Calculated properties

When MgSn (P-6m2) (on the lattice of InSn) is calculated with MS2, the DOS near E_F (about ±0.2 eV) is 0.476 states/eV per atom.
When MoCu₂Au₂ (P3̄m1) is calculated with SevenNet-l3i5 (machine-learned potential), the VRH shear modulus G is 24.47 GPa, the E_Hill is 70.06 GPa, the single-crystal elastic constant C11 is 274.5 GPa, the single-crystal elastic constant C12 is 179.3 GPa, the single-crystal elastic constant C13 is 112.7 GPa and the single-crystal elastic constant C33 is 211.3 GPa.
We ran PBEsol on Mg₂Ge₂As₃P (C2) and found that its harmonic mean of the directional hole effective masses is 0.173 m_e, its VRH shear modulus G is 26.05 GPa, its E_Hill is 68.23 GPa, its ω_max(Γ) of the simulation cell is 357.4 cm-1, its enthalpy of mixing ΔH_mix from the I4̄2d end members MgGeP₂ and MgGeAs₂ is 1.811 meV per atom and its Poisson's ratio (Hill) is 0.309.
We ran PBEsol on AuAlTe₂ (I4̄2d) and found that its E_f is -0.23 eV atom⁻¹.
When MgPtPd2 (P4/mmm) is calculated with r2SCAN, the phonon-induced electrical resistivity parallel to the basal plane at 300 K is 12.73 micro-ohm cm, the phonon-limited resistivity along the c axis at 300 K is 9.714 micro-ohm cm, the λ_e-ph is 0.383 and the electronic mean free path at T = 300 K is 8.879 nm.
We ran r²SCAN-L on Ca₂MgTe₃ (Cc) and found that its volume per atom is 39.9 Å³/atom.
We ran PBEsol+DMFT on Ti₂GeC MAX phase (P6₃/mmc) and found that its maximum dynamically screened moment of a d shell in the paramagnetic state is 0.077 Bohr magnetons, its max. instantaneous d moment is 1.562 Bohr magnetons and its m*/m_band is 1.104.
When Tl2Ga2AlAs5 (R3m) (on the lattice of Tl2Ga2AlSb5) is calculated with HSEsol, the calculated bandgap energy is 0.00 eV.
We ran MACE-MPA-0 (machine-learned potential) on La4O4BrClI2 (I4mm) and found that its volume per atom is 25.6 Å³/atom.
When LaCuSi (P6̄m2) is calculated with r2SCAN, the electrical resistivity at 300 K is 66.3 micro-ohm cm.
We ran PET-OMat-S (machine-learned potential) on CaEr2S3 (P-3m1) and found that its E_f is -2.02 eV atom⁻¹.
When Ta2W4Mo (R-3m) is calculated with optB88-vdW, the DOS near E_F (about ±0.2 eV) is 0.399 states/eV per atom.